First-principles data

r2SCAN molecular dynamics run on pristine W(100), one impact of a neutral 25 eV He atom, incident along the normal, on a line that passes 1.29 Å from W at the top and 1.64 Å from W at the top, slab at 0 K (remark: one trajectory, not a mean) finished: kinetic energy of the atoms that stay (at the run's end, after 128 fs) = 3.14 eV, gain in potential energy (at the run's end, after 128 fs) = 1.81 eV, energy carried off by the damping that stands for the surrounding solid (at the run's end, after 128 fs) = 0.17 eV
r2SCAN molecular dynamics run on amorphous SiO2 with 1.4 free OH per nm², one impact of a neutral 5 eV H atom, incident along the normal, aimed at a point 0.1 Å from the highest Si atom, on a line that passes 1.28 Å from O at the top and 1.96 Å from H 0.1 Å above the top, slab at 0 K (remark: one trajectory, not a mean; a learned potential made the glass) finished: kinetic energy of the atoms that stay (at the run's end, after 79 fs) = 0.35 eV, gain in potential energy (at the run's end, after 79 fs) = 0.23 eV, energy carried off by the damping that stands for the surrounding solid (at the run's end, after 79 fs) = 0.01 eV
r2SCAN molecular dynamics run on pristine Pt(111), one impact of a neutral 6.8 eV Xe atom, incident at 30° from the normal, on a line that passes 0.39 Å from Pt at the top and 0.99 Å from Pt 2.3 Å below the top, slab at 0 K (remark: one trajectory, not a mean) finished: kinetic energy of the atoms that stay (at the run's end, after 341 fs) = 2.33 eV, gain in potential energy (at the run's end, after 341 fs) = 1.81 eV, energy carried off by the damping that stands for the surrounding solid (at the run's end, after 341 fs) = 0.74 eV